Relaxed structures from a DFT study of Ta on Si's site at the 30° Shockley partial in Si (Fd-3m)

They can include metastable forms and reference structures, such as a clean host or a free molecule. Learned potentials proposed many of the starting structures, and made any amorphous part.

The defect in the dipole's cell (Si575Ta, net moment 1 μB), relaxed in r2SCAN:
576
Lattice="20.5541 -18.8822 0.9265 19.5229 18.8822 -0.7957 0 0 15.3992" pbc="T T T"
Si 11.99 9.045 -0.317
Si 27.573 9.804 -0.276
Si 25.38 6.673 -0.17
Si 25.361 9.02 -0.185
Si 14.226 9.837 -0.214
Si 14.249 12.213 -0.205
Si 16.549 3.536 -0.079
Si 23.22 3.531 -0.058
Si 16.497 5.893 -0.149
Si 23.17 5.884 -0.119
Si 18.723 6.671 -0.12
Si 18.706 9.027 -0.14
Si 20.93 9.808 -0.136
Si 20.941 12.165 -0.112
Si 23.161 12.949 -0.137
Si 16.499 12.965 -0.126
Si 16.554 15.323 -0.061
Si 23.197 15.305 -0.074
Si 21.014 2.741 -0.035
Si 18.8 16.111 -0.031
Si 12.383 -0.414 0.142
Si 18.917 -0.4 0.09
Si 25.517 -0.417 0.111
Si 14.553 0.39 0.074
Si 21.124 0.387 0.076
Si 19.045 -2.755 0.189
Si 27.656 0.473 0.175
Si 12.424 -2.783 0.266
Si 25.751 -2.758 0.28
Si 28.087 -6.658 0.42
Si 10.29 -6.044 0.428
Si 10.287 -3.735 0.432
Si 8.053 -6.743 0.548
Si 30.321 -5.835 0.528
Si 30.337 -3.449 0.493
Si 5.883 -2.777 0.664
Si 32.596 -2.698 0.831
Si 5.961 -0.395 0.84
Si 3.798 0.41 0.927
Si 39.545 -0.403 1.043
Si 37.349 0.399 1.083
Si 32.796 -0.361 1.245
Si 4.067 2.765 1.155
Si 6.335 3.531 1.24
Si 6.378 5.897 1.319
Si 33.096 3.594 1.406
Si 33.122 5.931 1.458
Si 8.626 6.651 1.522
Si 30.882 2.854 1.603
Si 28.714 6.662 1.57
Si 28.696 9.012 1.609
Si 10.876 9.845 1.588
Si 9.191 -0.628 1.714
Si 10.951 2.696 1.682
Si 13.134 5.888 1.684
Si 15.353 9.044 1.727
Si 24.253 9.801 1.749
Si 13.173 3.522 1.766
Si 26.531 3.566 1.816
Si 19.84 5.883 1.816
Si 26.497 5.91 1.75
Si 15.364 6.679 1.756
Si 22.057 6.666 1.806
Si 22.037 9.019 1.787
Si 17.588 9.815 1.779
Si 24.255 12.148 1.771
Si 17.607 12.174 1.801
Si 19.838 12.956 1.821
Si 17.676 2.746 1.871
Si 24.339 2.749 1.872
Si 19.893 3.528 1.879
Si 19.89 15.313 1.886
Si 22.117 16.108 1.873
Si 15.599 -0.402 2.047
Si 22.233 -0.403 2.02
Si 28.811 -0.383 2.048
Si 11.249 0.367 2.038
Si 17.804 0.392 2.014
Si 24.421 0.395 2.014
Si 17.953 -16.117 2.07
Si 20.183 -15.321 2.062
Si 20.233 -12.965 2.139
Si 20.174 -3.54 2.124
Si 15.725 -2.758 2.132
Si 22.39 -2.755 2.137
Si 15.812 -12.169 2.189
Si 22.465 -12.181 2.162
Si 15.815 -9.82 2.22
Si 22.481 -9.821 2.196
Si 18.031 -9.033 2.188
Si 24.714 -9.042 2.249
Si 18.01 -6.68 2.18
Si 24.703 -6.68 2.233
Si 13.569 -5.918 2.237
Si 20.227 -5.895 2.175
Si 13.528 -3.562 2.191
Si 26.894 -3.531 2.248
Si 11.388 -9.088 2.331
Si 26.934 -5.893 2.317
Si 9.174 -2.89 2.324
Si 29.116 -2.712 2.341
Si 30.882 0.613 2.269
Si 29.201 -9.848 2.41
Si 11.376 -6.746 2.361
Si 31.453 -6.657 2.478
Si 6.947 -5.965 2.492
Si 6.965 -3.625 2.54
Si 33.701 -5.897 2.654
Si 33.753 -3.535 2.723
Si 7.261 0.363 2.692
Si 36.019 -2.769 2.804
Si 2.727 -0.405 2.841
Si 0.539 0.401 2.882
Si 36.292 -0.414 3.007
Si 34.126 0.389 3.077
Si 7.479 2.706 3.148
Si 34.196 2.766 3.278
Si 32.025 6.708 3.405
Si 9.748 3.435 3.539
Si 29.793 3.708 3.512
Si 9.753 5.828 3.481
Si 29.786 6.014 3.529
Si 11.992 9.037 3.541
Si 11.986 6.655 3.585
Si 14.232 9.817 3.646
Si 27.589 9.789 3.566
Si 14.316 2.74 3.734
Si 27.651 2.779 3.732
Si 16.491 5.892 3.702
Si 23.178 5.887 3.731
Si 18.719 6.669 3.732
Si 25.387 6.684 3.681
Si 18.704 9.027 3.709
Si 25.367 9.03 3.666
Si 20.93 9.809 3.715
Si 14.258 12.183 3.663
Si 20.945 12.167 3.737
Si 16.5 12.956 3.731
Si 23.169 12.952 3.711
Si 21.021 2.745 3.817
Si 16.541 3.532 3.774
Si 23.228 3.534 3.793
Si 16.559 15.314 3.801
Si 23.217 15.31 3.772
Si 18.798 16.108 3.826
Si 18.943 -0.395 3.942
Si 21.141 0.393 3.938
Si 27.69 0.415 3.928
Si 21.276 -16.114 3.979
Si 16.881 -15.316 4.023
Si 23.519 -15.321 4.012
Si 19.056 -2.75 4.039
Si 12.23 -0.432 4.048
Si 25.52 -0.397 3.962
Si 14.443 0.387 3.955
Si 16.914 -12.96 4.096
Si 23.575 -12.961 4.09
Si 19.134 -12.174 4.075
Si 19.142 -9.817 4.109
Si 21.366 -9.034 4.119
Si 21.347 -6.677 4.109
Si 16.901 -5.895 4.106
Si 23.572 -5.897 4.143
Si 16.848 -3.542 4.058
Si 23.522 -3.541 4.086
Si 12.418 -2.78 4.122
Si 25.741 -2.744 4.135
Si 25.817 -12.186 4.161
Si 12.507 -9.843 4.233
Si 25.842 -9.818 4.187
Si 14.711 -9.036 4.156
Si 14.691 -6.686 4.152
Si 28.082 -9.037 4.307
Si 28.092 -6.657 4.266
Si 10.248 -5.927 4.283
Si 10.228 -3.564 4.295
Si 30.347 -3.448 4.318
Si 8.051 -6.743 4.395
Si 30.33 -5.835 4.364
Si 5.923 -2.799 4.508
Si 32.639 -2.73 4.642
Si 6.138 -0.434 4.63
Si 3.931 0.391 4.732
Si 30.952 0.611 4.724
Si 39.52 -0.407 4.926
Si 33.012 -0.401 4.979
Si 37.337 0.399 4.975
Si 4.085 2.756 4.994
Si 6.348 3.521 5.074
Si 33.14 3.614 5.229
Si 6.385 5.891 5.161
Si 30.938 2.869 5.346
Si 33.141 5.949 5.306
Si 8.63 6.651 5.368
Si 10.872 9.855 5.439
Si 10.923 2.68 5.548
Si 13.125 5.875 5.54
Si 28.698 6.72 5.494
Si 28.689 9.053 5.496
Si 13.157 3.505 5.623
Si 26.498 5.907 5.601
Si 15.359 6.667 5.613
Si 15.354 9.032 5.586
Si 22.037 9.019 5.637
Si 17.589 9.809 5.632
Si 24.252 9.803 5.6
Si 24.25 12.149 5.626
Si 17.681 2.75 5.718
Si 24.344 2.751 5.727
Si 19.896 3.532 5.728
Si 26.54 3.556 5.653
Si 19.842 5.886 5.665
Si 22.06 6.666 5.655
Si 17.612 12.168 5.654
Si 19.843 12.954 5.671
Si 19.898 15.311 5.735
Si 22.127 16.109 5.717
Si 29.018 -0.343 5.752
Si 17.826 0.397 5.847
Si 17.961 -16.114 5.931
Si 20.187 -15.316 5.92
Si 15.632 -0.4 5.859
Si 22.252 -0.397 5.887
Si 24.449 0.4 5.88
Si 20.237 -12.958 5.993
Si 15.827 -12.156 6.036
Si 22.467 -12.171 6.016
Si 22.487 -9.811 6.048
Si 18.038 -9.025 6.04
Si 18.014 -6.673 6.035
Si 20.23 -5.889 6.029
Si 13.535 -3.559 6.041
Si 20.177 -3.534 5.978
Si 15.732 -2.755 5.976
Si 22.394 -2.75 5.993
Si 11.092 0.346 5.988
Si 15.823 -9.808 6.072
Si 24.721 -9.029 6.1
Si 24.716 -6.666 6.082
Si 13.577 -5.912 6.082
Si 26.924 -3.504 6.089
Si 11.389 -9.074 6.164
Si 11.38 -6.738 6.166
Si 26.95 -5.872 6.16
Si 29.159 -2.678 6.168
Si 29.201 -9.846 6.259
Si 31.446 -6.641 6.331
Si 6.944 -5.976 6.348
Si 9.147 -2.881 6.302
Si 6.949 -3.635 6.419
Si 33.699 -5.9 6.506
Si 33.751 -3.538 6.572
Si 2.787 -0.404 6.645
Si 7.096 0.392 6.646
Si 36.012 -2.765 6.657
Si 0.597 0.401 6.702
Si 36.22 -0.404 6.881
Si 34.038 0.425 6.943
Si 9.145 -0.627 6.958
Si 7.449 2.724 7.019
Si 34.176 2.786 7.133
Si 29.863 3.558 7.35
Si 9.745 5.835 7.335
Si 32.034 6.715 7.255
Si 9.733 3.444 7.395
Si 29.833 5.91 7.373
Si 11.982 6.66 7.436
Si 11.99 9.044 7.391
Si 27.576 9.804 7.438
Si 25.381 6.679 7.528
Si 25.362 9.024 7.514
Si 14.231 9.822 7.499
Si 14.257 12.191 7.517
Si 14.329 2.739 7.581
Si 27.672 2.791 7.571
Si 16.548 3.537 7.623
Si 23.225 3.531 7.644
Si 16.497 5.894 7.554
Si 23.173 5.884 7.583
Si 18.723 6.672 7.583
Si 18.706 9.029 7.563
Si 20.93 9.809 7.566
Si 20.94 12.166 7.591
Si 16.502 12.959 7.579
Si 23.161 12.951 7.565
Si 16.561 15.317 7.649
Si 23.196 15.306 7.629
Si 27.873 0.45 7.681
Si 21.018 2.743 7.666
Si 18.806 16.11 7.674
Si 21.292 -16.113 7.826
Si 12.379 -0.414 7.844
Si 18.927 -0.394 7.802
Si 25.661 -0.38 7.78
Si 14.549 0.39 7.776
Si 21.138 0.391 7.797
Si 16.873 -15.314 7.876
Si 23.532 -15.321 7.854
Si 16.915 -12.957 7.948
Si 23.582 -12.961 7.936
Si 19.135 -12.17 7.927
Si 16.843 -3.537 7.911
Si 23.543 -3.527 7.934
Si 19.051 -2.748 7.892
Si 25.824 -12.188 8.006
Si 19.148 -9.813 7.961
Si 25.846 -9.817 8.035
Si 14.709 -9.035 8.008
Si 21.372 -9.027 7.97
Si 14.684 -6.686 8.006
Si 21.358 -6.669 7.959
Si 16.894 -5.891 7.959
Si 23.585 -5.885 7.991
Si 12.424 -2.784 7.967
Si 25.772 -2.731 7.979
Si 12.496 -9.823 8.085
Si 28.092 -6.646 8.114
Si 10.291 -6.044 8.132
Si 10.286 -3.735 8.134
Si 28.085 -9.03 8.156
Si 30.322 -5.807 8.219
Si 30.35 -3.408 8.172
Si 8.053 -6.743 8.254
Si 5.883 -2.78 8.365
Si 32.631 -2.712 8.482
Si 5.957 -0.396 8.543
Si 3.793 0.409 8.631
Si 39.57 -0.406 8.749
Si 32.923 -0.382 8.831
Si 37.383 0.397 8.79
Si 4.067 2.765 8.856
Si 6.335 3.533 8.94
Si 6.378 5.899 9.019
Si 33.126 3.607 9.101
Si 33.14 5.942 9.158
Si 8.626 6.655 9.222
Si 30.918 2.873 9.307
Si 28.718 6.673 9.324
Si 28.697 9.02 9.336
Si 10.872 9.862 9.29
Si 9.188 -0.629 9.414
Si 10.95 2.695 9.383
Si 13.134 5.887 9.385
Si 26.504 5.907 9.439
Si 15.354 9.041 9.438
Si 13.172 3.521 9.467
Si 26.541 3.562 9.493
Si 19.841 5.884 9.516
Si 15.364 6.677 9.463
Si 22.058 6.666 9.506
Si 22.038 9.019 9.488
Si 17.588 9.816 9.483
Si 24.254 9.8 9.45
Si 24.255 12.148 9.472
Si 17.606 12.175 9.508
Si 19.837 12.957 9.524
Si 17.678 2.746 9.571
Si 24.354 2.747 9.569
Si 19.895 3.529 9.579
Si 19.888 15.314 9.593
Si 22.115 16.109 9.577
Si 15.597 -0.402 9.748
Si 22.311 -0.392 9.717
Si 28.918 -0.302 9.702
Si 11.246 0.367 9.739
Si 17.802 0.392 9.716
Si 24.534 0.397 9.705
Si 17.968 -16.116 9.775
Si 20.192 -15.317 9.765
Si 20.24 -12.96 9.843
Si 20.184 -3.531 9.824
Si 15.725 -2.757 9.833
Si 22.404 -2.746 9.837
Si 31.072 0.618 9.813
Si 15.826 -12.159 9.889
Si 22.471 -12.173 9.864
Si 15.824 -9.811 9.921
Si 22.489 -9.812 9.898
Si 18.039 -9.025 9.889
Si 24.723 -9.027 9.949
Si 18.018 -6.673 9.881
Si 24.716 -6.661 9.932
Si 13.57 -5.915 9.941
Si 20.236 -5.886 9.876
Si 13.528 -3.56 9.893
Si 11.39 -9.082 10.044
Si 26.95 -5.866 10.012
Si 26.913 -3.495 9.955
Si 9.173 -2.89 10.025
Si 29.14 -2.642 10.031
Si 29.201 -9.841 10.109
Si 11.377 -6.741 10.067
Si 31.45 -6.629 10.172
Si 6.947 -5.966 10.197
Si 6.965 -3.625 10.242
Si 33.698 -5.875 10.357
Si 33.729 -3.505 10.417
Si 7.259 0.364 10.392
Si 36.011 -2.76 10.504
Si 2.723 -0.404 10.551
Si 0.533 0.402 10.598
Si 36.308 -0.412 10.708
Si 34.143 0.383 10.739
Si 7.479 2.707 10.848
Si 34.197 2.753 10.977
Si 32.028 6.687 11.111
Si 9.748 3.436 11.238
Si 9.753 5.83 11.18
Si 11.991 9.043 11.238
Si 29.845 3.603 11.271
Si 29.815 5.935 11.252
Si 11.986 6.659 11.282
Si 14.227 9.833 11.35
Si 27.588 9.791 11.282
Si 14.316 2.738 11.433
Si 27.653 2.824 11.416
Si 16.492 5.89 11.403
Si 23.181 5.883 11.428
Si 18.719 6.669 11.432
Si 25.392 6.675 11.376
Si 18.705 9.027 11.41
Si 25.368 9.023 11.364
Si 20.93 9.81 11.415
Si 14.247 12.206 11.368
Si 20.946 12.167 11.438
Si 16.494 12.965 11.434
Si 23.169 12.952 11.412
Si 21.025 2.743 11.512
Si 16.541 3.53 11.474
Si 23.233 3.53 11.488
Si 16.541 15.324 11.505
Si 23.218 15.309 11.473
Si 18.785 16.111 11.53
Si 18.957 -0.397 11.631
Si 21.162 0.39 11.617
Si 21.278 -16.112 11.684
Si 16.878 -15.318 11.722
Si 23.52 -15.319 11.714
Si 19.055 -2.751 11.737
Si 12.227 -0.432 11.748
Si 25.647 -0.385 11.675
Si 14.439 0.387 11.654
Si 27.827 0.499 11.65
Si 16.912 -12.967 11.798
Si 23.577 -12.958 11.792
Si 19.132 -12.173 11.777
Si 19.143 -9.817 11.811
Si 21.368 -9.03 11.82
Si 21.354 -6.672 11.809
Si 16.9 -5.899 11.806
Si 23.582 -5.887 11.843
Si 16.848 -3.545 11.757
Si 23.533 -3.528 11.786
Si 12.417 -2.779 11.823
Si 25.759 -2.734 11.844
Si 25.82 -12.18 11.861
Si 12.508 -9.86 11.938
Si 25.846 -9.81 11.887
Si 14.709 -9.046 11.858
Si 14.691 -6.694 11.854
Si 28.087 -9.027 12.007
Si 28.086 -6.641 11.965
Si 10.247 -5.925 11.988
Si 10.227 -3.563 11.997
Si 30.339 -3.394 12.048
Ta 30.474 -0.551 12.029
Si 8.05 -6.741 12.103
Si 30.322 -5.812 12.063
Si 5.923 -2.796 12.209
Si 32.609 -2.603 12.308
Si 6.138 -0.432 12.331
Si 3.931 0.392 12.436
Si 39.493 -0.403 12.641
Si 32.882 -0.205 12.629
Si 37.301 0.405 12.695
Si 4.086 2.758 12.695
Si 6.349 3.523 12.773
Si 30.85 2.288 12.942
Si 32.985 3.43 12.91
Si 6.387 5.893 12.86
Si 33.077 5.814 12.998
Si 8.632 6.654 13.066
Si 10.872 9.863 13.131
Si 10.923 2.682 13.247
Si 13.125 5.876 13.237
Si 28.711 6.679 13.194
Si 28.695 9.023 13.196
Si 13.158 3.506 13.32
Si 26.497 5.902 13.3
Si 15.358 6.67 13.311
Si 15.352 9.036 13.282
Si 22.037 9.017 13.335
Si 17.588 9.811 13.33
Si 24.253 9.797 13.298
Si 24.251 12.144 13.325
Si 17.682 2.746 13.416
Si 24.339 2.748 13.425
Si 19.898 3.529 13.424
Si 26.532 3.554 13.356
Si 19.843 5.884 13.362
Si 22.06 6.664 13.351
Si 17.61 12.171 13.352
Si 19.841 12.956 13.369
Si 19.895 15.313 13.432
Si 22.125 16.109 13.415
Si 17.828 0.393 13.534
Si 17.951 -16.111 13.634
Si 20.181 -15.317 13.622
Si 15.632 -0.402 13.552
Si 22.257 -0.403 13.566
Si 24.458 0.395 13.551
Si 20.234 -12.96 13.694
Si 15.772 -12.228 13.735
Si 22.465 -12.172 13.716
Si 22.486 -9.812 13.747
Si 18.015 -9.055 13.739
Si 18.001 -6.695 13.733
Si 20.221 -5.902 13.727
Si 13.534 -3.564 13.741
Si 20.17 -3.544 13.675
Si 15.73 -2.758 13.674
Si 22.387 -2.757 13.689
Si 11.094 0.348 13.688
Si 15.795 -9.861 13.77
Si 24.72 -9.03 13.8
Si 24.715 -6.665 13.784
Si 13.575 -5.918 13.782
Si 26.931 -3.503 13.787
Si 28.915 -0.25 13.819
Si 11.388 -9.086 13.864
Si 11.38 -6.747 13.866
Si 26.95 -5.871 13.868
Si 29.159 -2.633 13.936
Si 29.202 -9.842 13.957
Si 31.443 -6.627 14.028
Si 6.941 -5.969 14.049
Si 9.147 -2.879 14.002
Si 6.948 -3.63 14.119
Si 33.678 -5.834 14.192
Si 33.699 -3.444 14.272
Si 2.782 -0.404 14.345
Si 7.1 0.394 14.345
Si 35.984 -2.745 14.359
Si 0.589 0.401 14.404
Si 36.128 -0.386 14.592
Si 9.148 -0.625 14.658
Si 33.907 0.435 14.693
Si 7.451 2.726 14.718
Si 34.134 2.783 14.829
Si 29.887 3.381 14.946
Si 32.011 6.662 14.94
Si 9.746 5.836 15.033
Si 29.837 5.784 15.042
Si 9.734 3.446 15.093
Si 11.983 6.661 15.13
Si 14.33 2.739 15.279
Si 27.645 2.802 15.292
Si 21.289 -16.114 15.525
Si 16.843 -15.322 15.573
Si 23.53 -15.323 15.554
Si 16.898 -12.97 15.646
Si 23.58 -12.963 15.635
Si 19.121 -12.18 15.625
Si 16.837 -3.546 15.608
Si 23.525 -3.544 15.63
Si 25.823 -12.192 15.705
Si 19.138 -9.824 15.659
Si 25.844 -9.822 15.735
Si 14.696 -9.059 15.703
Si 21.362 -9.038 15.668
Si 14.677 -6.704 15.702
Si 21.346 -6.681 15.658
Si 16.886 -5.903 15.656
Si 23.572 -5.9 15.692
Si 12.486 -9.863 15.776
Si 28.082 -9.038 15.857
